Calculated properties

At the DD-RSH-CAM level, I on Sb's site in Al4Sb3As in P-43m (an ordered alloy) (remark: a further charge may be stable) shows a highest stable charge state of 2 e and a lowest stable charge state of 0.00 e.
At the r2SCAN with semicore states level, an In atom (bonded to 6 O at 2.11 to 2.51 Å) in amorphous In-Ga-Zn-O (In:Ga:Zn = 5:1:3) (defect-free, quenched sample 6) (remark: such values missed their lab check, which had only other elements; a learned potential made the glass; the sign means little, as η is near 1) shows an indium-115 quadrupolar coupling C_Q of 224 MHz.
According to r2SCAN+rVV10//rev-vdW-DF2, C₂H₅ on the (111) surface of rhodium precovered with 3.0 PF₃ species per nm² (1.01 nm² cell) (remark: the same calculation in rev-vdW-DF2 missed its lab check on clean surfaces; the slab's lower magnetic state isn't used) has a formation energy with CH₄(g) and H₂(g) as reference states of 0.88 eV and a change in adsorbate binding energy from the clean surface (positive = weakened, negative = strengthened) of -0.06 eV.
According to HSE06 on r2SCAN+rVV10 geometries, polar orthorhombic ZrO₂ (space group Pca2_1) with 3.12% of the cations replaced by Zn and 3.12% by W (stress-free, one quasi-random Zr30ZnWO64 cell, uniform polarization reversal through the tetragonal structure) (remark: not checked against measurements) has a transition-state energy for polarization switching, relative to the initial polar state of 32.2 meV per formula unit.
According to r2SCAN, Ga on Al's site next to N on O's site in α-Al2O3 in R-3c (in its lowest form at each charge) (remark: not checked against measurements) has a relaxation volume of the defect with charge -1, electron chemical potential at the VBM of 6.0 Å³, a relaxation volume at charge -1, Fermi level at the bottom of the conduction band of -2.0 Å³, a change in formation energy per unit tensile biaxial strain in the (001) plane for charge state -1 with the Fermi level at the valence band maximum of -248 meV/%, a dE_f/dε for uniaxial stress ∥ [100] (ε > 0 in tension, q = -1, EF = E_VBM, min. over orientations) of -96 meV/% and a maximum strain derivative of the defect formation energy over orientations, uniaxial tension along [100], charge state -1, Fermi level at the VBM of -78 meV/%.
According to r2SCAN, a Zn atom (bonded to 4 O; 3.70 Å from the defect) at an O vacancy holding one H (charge -1; as H on metal; the missing O was bonded to 1 In, 1 Ga and 2 Zn; nearest metals Zn at 1.6 Å, Ga at 1.7 Å, Zn at 2.0 Å, In at 2.6 Å and Zn at 3.2 Å) in amorphous In-Ga-Zn oxide (In:Ga:Zn = 4:2:3) (remark: such values missed their lab check; a learned potential made the glass; it may ionize in a larger cell; metals trap two of the electrons, and in HSE06 such forms are almost never as stable as charge +1) has a ⁶⁷Zn quadrupole coupling constant (C_Q) of 23.7 MHz and a quadrupolar asymmetry parameter ηQ of 0.76.
At the r2SCAN level, Zn migration by the interstitial mechanism in wurtzite BeO in P63mc (path: the lowest for long-range travel within one plane, charge 0) (remark: a rival form or path lies close; not checked against measurements) shows a lowest eigenvalue of the saddle-point elastic dipole tensor relative to the orientation-averaged ground state (positive for lattice expansion) of -2.6 eV, a second-largest eigenvalue of the migration dipole tensor P_sad − ⟨Pgs⟩, ground state averaged over its orientations, positive sign for dilation of 2.4 eV and a largest principal value of the saddle-point elastic dipole tensor relative to the orientationally averaged ground-state dipole tensor (positive for lattice expansion) of 7.8 eV.
At the optB88-vdW//rev-vdW-DF2 level, CHN(CH)CH2CHN adsorbed on Co/Si-terminated CoSi2(110) (remark: the same calculation in rev-vdW-DF2 missed its lab check) shows a ΔE_form with CH₄, NH₃ and H₂ gases as the energy reference of 4.99 eV.
According to r2SCAN+rVV10, one Si atom on free-standing monolayer H-phase MoS₂ with the closest cross-face pair of S vacancies (at the transition state for passing through) (remark: bonds of the sheet break open) has a highest harmonic wavenumber of the guest with the sheet frozen of 465 cm^-1 and a harmonic vib. freq. of the guest (2nd highest, frozen host) of 464 cm^-1.
According to r2SCAN+rVV10//rev-vdW-DF2, I loss from adsorbed SiH₂I₂ to give SiH₂I* and I* on the Co/Si termination of CoSi(100) after preadsorption of 8.5 Cl atoms nm⁻² (1.17 nm² cell) (remark: the same calculation in rev-vdW-DF2 missed its lab check on clean surfaces' barriers; the surface itself rearranges; the layer rearranges into a higher form than its reference, and a lower one may exist; the saddle has no imaginary mode on a rigid slab; the barrier may be too low, as DFT didn't follow the whole path; the slab's lower magnetic state isn't used) has a transition-state energy relative to the separately adsorbed products of 1.34 eV.
According to PBEsol, vacancy-compensated Y-doped Pca2₁ HfO₂, Y on 6.25% of cation sites and vacancies on 1.56% of O sites ((001) film at -3% biaxial strain, one quasi-random Hf30Y2O63 cell, uniform polarization reversal with oxygen crossing the cation planes, through Pbcm) (remark: not checked against measurements) has a transition-state energy for polarization switching, relative to the initial polar state of 124.8 meV per formula unit, a total energy change on polarization reversal with the dopant configuration frozen of 2.2 meV per formula unit and a spontaneous polarisation along c, taken as half the switched charge of 66.5 μC/cm².
At the HSE06-D3(BJ)//r2SCAN+rVV10 level, the etch step (*NH)2(*O)Si(OH) + HF(g) + NH3(g) → (*NH)2(*O)SiF + H2O(g) + NH3(g) (HF replacing OH, with NH3 as the proton's relay) on amorphous Si₂N₂O with NH₂, OH and NH surface densities of 1.7, 3.4 and 3.4 nm⁻², respectively (at the Si that starts bonded to O at 1.62, O at 1.66, N at 1.70 and N at 1.73 Å, whose 1.62 Å bond breaks, 1.18 nm² cell) (remark: not checked against measurements; its edge-sharing tetrahedra may be unusually reactive; one patch of a glass that a learned potential made; one site of one small amorphous model; the surface is metastable, as it has a lower form) shows an energy of the separated products relative to the separated reactants of -0.24 eV, a ΔE (separated reactants → adsorbed products) of -0.97 eV and a total desorption energy of the two gaseous products of 0.72 eV.
According to ωB97X-D3(BJ), the transition state of the gas-phase ligand exchange Cu(P(CH3)3)(acac) + AlCl3 → Cu(P(CH3)3)Cl + Al(acac)Cl2 (singlet path; acac: acetylacetonate) has a magnitude of the imaginary wavenumber of 106 cm^-1 and a sum of Hirshfeld charges on the atoms of the first reactant of 0.42 e.
According to r2SCAN, grain-boundary diffusion of Ru in the Σ9 (114)[11̄0] symmetric tilt boundary of bcc Mo (remark: this method missed its lab check) has a Q ∥ [11̄0] (incl. any defect formation) of 2.20 eV, a Q ∥ [221̄] (incl. any defect formation) of 3.12 eV, a minimum activation energy over directions, referenced to bulk diffusion of -1.73 eV and an activation energy in the easiest direction minus the bulk value, plus the segregation energy of -2.90 eV.
According to r2SCAN ΔSCF on r2SCAN+rVV10 geometries, a surface Al atom (bonded to 3 N, and to C of the adsorbate; 1.7 Å below the adsorbate-free surface's top heavy atom; one of 2 alike) beside intact adsorbed AlMe3 on F/AlN(0001) at θ = 0.75 F per surface Al (coverage 1.00 per nm²) (remark: its lab check passed, but had no case like this; the slab has an unscreened polarization field; a bond of the surface opens) has a final-state (screening) contribution to the Al 2p3/2 binding energy shift from the substrate line of 0.08 eV.
According to HSE06-D3(BJ)//r2SCAN+rVV10, the ligand transfer F* + SiCl3(CH3) → Cl* + SiFCl2(CH3), which hands Cl to a top In atom (originally bonded to 6 F) on InF₃ (011̄2) (1.17 nm² cell) (remark: r2SCAN+rVV10 missed its lab check on barriers; a more strongly bound state lies off this path) has an overall energy barrier, desorption included (largest energy rise from any state to any later state) of 0.34 eV.